{"compound": "monoclinic HfO2", "system": "substitutional Ni on the Hf site, charge +1, spin 1/2, about C1 symmetry, nucleus: Ni with 6 O at 1.84 to 2.06 Å, part of the defect, 1.95 Å from the atom with the most spin", "method": "r²SCAN on HSE06 geometries", "remark": "transition-metal guests' couplings missed their lab check; a lower, rearranged state exists; the ground state is unsure; much of the isotropic part may be the PAW potential's error; the orbital term is left out, and may be large", "Fermi contact term for ⁶¹Ni [MHz]": 16.3}
{"compound": "diamond cubic Si", "space_group": "Fd-3m", "system": "Ni on Si's site, charge -2, spin 1, about C3v symmetry, nucleus: Ni with 4 Si at 2.25 to 2.26 Å, part of the defect and with the most spin", "method": "DD-PBE0 on HSE06 geometries", "remark": "transition-metal guests' couplings missed their lab check; much of the isotropic part may be the PAW potential's error; the orbital term is left out, and may be large", "Fermi contact term for ⁶¹Ni [MHz]": 13.4}